Calculations on TiGeSb (space group P4/nmm) (after r2SCAN structural relaxation) with r2SCAN with spin–orbit coupling + Boltzmann transport with a constant relaxation time (remark: the same calculation in r2SCAN missed its lab check on Hall coefficients for a constant mean free path; a component's sign depends on the scattering that is assumed; so anisotropic that a polycrystal's value can lie far from the mean) yield an ordinary Hall effect (OHE) coefficient in a weak a-axis magnetic field at 295 K (negative for electrons) of -1.38 ×10⁻¹⁰ m³/C, an ordinary part of the weak-field Hall coefficient at 295 K for H//c (R_H < 0 if electron-like) of 2.47 ×10⁻¹⁰ m³/C and an ordinary Hall effect (OHE) coefficient averaged over orientations at 295 K (weak field, negative for electrons) of -0.097 ×10⁻¹⁰ m³/C. With PBEsol + Boltzmann transport with a constant mean free path, we obtain for Y2Rh3Sn5 (space group Cmc21) (relaxed using the r2SCAN functional, a the shortest axis and b the longest) (remark: the same calculation in r2SCAN missed its lab check; so anisotropic that a polycrystal's value can lie far from the mean) an ordinary Hall effect (OHE) coefficient in a weak a-axis magnetic field at 295 K (negative for electrons) of 9.15 ×10⁻¹⁰ m³/C, a 295 K ordinary Hall coeff. (low field, B along b, − for electrons, + for holes) of 4.02 ×10⁻¹⁰ m³/C, an ordinary part of the weak-field Hall coefficient at 295 K for H//c (R_H < 0 if electron-like) of 3.08 ×10⁻¹⁰ m³/C and an ordinary Hall effect (OHE) coefficient averaged over orientations at 295 K (weak field, negative for electrons) of 5.42 ×10⁻¹⁰ m³/C. With PBEsol + Boltzmann transport with a constant mean free path, we obtain for ZrSiTe (space group P4/nmm) (after r2SCAN structural relaxation) (remark: the same calculation in r2SCAN missed its lab check; without dispersion, so weakly bound layers or chains may lie too far apart; so anisotropic that a polycrystal's value can lie far from the mean) an ordinary Hall effect (OHE) coefficient in a weak a-axis magnetic field at 295 K (negative for electrons) of -14.2 ×10⁻¹⁰ m³/C, an ordinary part of the weak-field Hall coefficient at 295 K for H//c (R_H < 0 if electron-like) of 1.34 ×10⁻¹⁰ m³/C and an ordinary Hall effect (OHE) coefficient averaged over orientations at 295 K (weak field, negative for electrons) of -9.03 ×10⁻¹⁰ m³/C. Calculations on HfGeTe (space group P4/nmm) (after r2SCAN structural relaxation) with LAK + Boltzmann transport with a constant relaxation time (remark: the same calculation in r2SCAN missed its lab check on Hall coefficients for a constant mean free path; so anisotropic that a polycrystal's value can lie far from the mean) yield an ordinary Hall effect (OHE) coefficient in a weak a-axis magnetic field at 295 K (negative for electrons) of -1.02 ×10⁻¹⁰ m³/C, an ordinary part of the weak-field Hall coefficient at 295 K for H//c (R_H < 0 if electron-like) of 1.52 ×10⁻¹⁰ m³/C and an ordinary Hall effect (OHE) coefficient averaged over orientations at 295 K (weak field, negative for electrons) of -0.172 ×10⁻¹⁰ m³/C.